Simulation summary

r²SCAN+rVV10 run on amorphous La58Ba42 oxide (remark: a learned potential made the glass) finished: minimum thermal conductivity at 300 K (Cahill-Pohl model) = 0.53 W/m-K, high-temperature limit of the Cahill-Pohl minimum thermal conductivity = 0.55 W/m-K, longitudinal sound velocity = 3.70 km s⁻¹, transverse speed of sound = 1.81 km s⁻¹
r²SCAN+rVV10 run on non-crystalline hafnium aluminum oxide (Hf0.71Al0.29O1.855) (remark: a learned potential made the glass) finished: minimum thermal conductivity at 300 K (Cahill-Pohl model) = 1.0 W/m-K, high-temperature limit of the Cahill-Pohl minimum thermal conductivity = 1.2 W/m-K, longitudinal sound velocity = 5.26 km s⁻¹, transverse speed of sound = 2.78 km s⁻¹
r²SCAN+rVV10 run on non-crystalline hafnium lanthanum titanium oxide (Hf0.51La0.37Ti0.12O1.815) (remark: a learned potential made the glass) finished: minimum thermal conductivity at 300 K (Cahill-Pohl model) = 0.83 W/m-K, high-temperature limit of the Cahill-Pohl minimum thermal conductivity = 0.91 W/m-K, longitudinal sound velocity = 4.70 km s⁻¹, transverse speed of sound = 2.38 km s⁻¹
r²SCAN+rVV10 run on non-crystalline tantalum titanium bismuth tellurium oxide (Ta0.31Ti0.31Bi0.17Te0.21O2.07) (remark: a learned potential made the glass) finished: minimum thermal conductivity at 300 K (Cahill-Pohl model) = 0.74 W/m-K, high-temperature limit of the Cahill-Pohl minimum thermal conductivity = 0.79 W/m-K, longitudinal sound velocity = 3.87 km s⁻¹, transverse speed of sound = 2.17 km s⁻¹
r²SCAN+rVV10 run on non-crystalline hafnium aluminum zirconium tantalum oxide (Hf0.6Al0.16Zr0.16Ta0.08O1.96) (remark: a learned potential made the glass) finished: minimum thermal conductivity at 300 K (Cahill-Pohl model) = 0.97 W/m-K, high-temperature limit of the Cahill-Pohl minimum thermal conductivity = 1.1 W/m-K, longitudinal sound velocity = 5.11 km s⁻¹, transverse speed of sound = 2.64 km s⁻¹
r²SCAN+rVV10 run on non-crystalline titanium aluminum hafnium oxide (Ti0.48Al0.4Hf0.12O1.8) (remark: a learned potential made the glass) finished: minimum thermal conductivity at 300 K (Cahill-Pohl model) = 1.2 W/m-K, high-temperature limit of the Cahill-Pohl minimum thermal conductivity = 1.5 W/m-K, longitudinal sound velocity = 6.39 km s⁻¹, transverse speed of sound = 3.44 km s⁻¹
r²SCAN+rVV10 run on non-crystalline Y-doped Al2O3 (21 cation % Y) (remark: a learned potential made the glass) finished: minimum thermal conductivity at 300 K (Cahill-Pohl model) = 1.3 W/m-K, high-temperature limit of the Cahill-Pohl minimum thermal conductivity = 1.6 W/m-K, longitudinal sound velocity = 6.98 km s⁻¹, transverse speed of sound = 3.76 km s⁻¹
r²SCAN+rVV10 run on non-crystalline SiC19 (mass density 3.450 g cm⁻³) (remark: a learned potential made the glass; the glass is under strong stress) finished: minimum thermal conductivity at 300 K (Cahill-Pohl model) = 1.8 W/m-K, high-temperature limit of the Cahill-Pohl minimum thermal conductivity = 6.1 W/m-K, longitudinal sound velocity = 16.1 km s⁻¹, transverse speed of sound = 10.3 km s⁻¹
r²SCAN+rVV10 run on non-crystalline SiC1.381 (mass density 2.608 g cm⁻³) (remark: a learned potential made the glass) finished: minimum thermal conductivity at 300 K (Cahill-Pohl model) = 1.6 W/m-K, high-temperature limit of the Cahill-Pohl minimum thermal conductivity = 2.4 W/m-K, longitudinal sound velocity = 10.2 km s⁻¹, transverse speed of sound = 6.31 km s⁻¹
r²SCAN+rVV10 run on non-crystalline S-As (43 at.% As, balance S) (remark: a learned potential made the glass; its conductivities tend to be high) finished: minimum thermal conductivity at 300 K (Cahill-Pohl model) = 0.31 W/m-K, high-temperature limit of the Cahill-Pohl minimum thermal conductivity = 0.32 W/m-K, longitudinal sound velocity = 2.47 km s⁻¹, transverse speed of sound = 1.34 km s⁻¹
r²SCAN+rVV10 run on non-crystalline zinc indium gallium tin oxide (Zn0.53In0.22Ga0.16Sn0.09O1.28) (remark: a learned potential made the glass) finished: minimum thermal conductivity at 300 K (Cahill-Pohl model) = 0.94 W/m-K, high-temperature limit of the Cahill-Pohl minimum thermal conductivity = 1.1 W/m-K, longitudinal sound velocity = 5.09 km s⁻¹, transverse speed of sound = 2.55 km s⁻¹
r²SCAN+rVV10 run on non-crystalline SiON (39 at.% Si, 26.8 at.% O and 34.1 at.% N) (remark: a learned potential made the glass) finished: minimum thermal conductivity at 300 K (Cahill-Pohl model) = 1.5 W/m-K, high-temperature limit of the Cahill-Pohl minimum thermal conductivity = 2.1 W/m-K, longitudinal sound velocity = 8.83 km s⁻¹, transverse speed of sound = 5.15 km s⁻¹
r²SCAN+rVV10 run on amorphous Sn44Al35In21 oxide (remark: a learned potential made the glass) finished: minimum thermal conductivity at 300 K (Cahill-Pohl model) = 1.0 W/m-K, high-temperature limit of the Cahill-Pohl minimum thermal conductivity = 1.2 W/m-K, longitudinal sound velocity = 5.61 km s⁻¹, transverse speed of sound = 2.98 km s⁻¹
r²SCAN+rVV10 run on non-crystalline HfLuSrON (33.8 at.% Hf, 3.6 at.% Lu, 2.4 at.% Sr, 30.1 at.% O and 30.1 at.% N) (remark: a learned potential made the glass) finished: minimum thermal conductivity at 300 K (Cahill-Pohl model) = 0.86 W/m-K, high-temperature limit of the Cahill-Pohl minimum thermal conductivity = 0.95 W/m-K, longitudinal sound velocity = 4.63 km s⁻¹, transverse speed of sound = 2.47 km s⁻¹
r²SCAN+rVV10 run on non-crystalline bismuth tantalum tungsten oxide (Bi0.65Ta0.22W0.13O1.915) (remark: a learned potential made the glass) finished: minimum thermal conductivity at 300 K (Cahill-Pohl model) = 0.52 W/m-K, high-temperature limit of the Cahill-Pohl minimum thermal conductivity = 0.53 W/m-K, longitudinal sound velocity = 2.94 km s⁻¹, transverse speed of sound = 1.55 km s⁻¹
r²SCAN+rVV10 run on non-crystalline lanthanum hafnium oxide (La0.62Hf0.38O1.69) (remark: a learned potential made the glass) finished: minimum thermal conductivity at 300 K (Cahill-Pohl model) = 0.74 W/m-K, high-temperature limit of the Cahill-Pohl minimum thermal conductivity = 0.80 W/m-K, longitudinal sound velocity = 4.43 km s⁻¹, transverse speed of sound = 2.22 km s⁻¹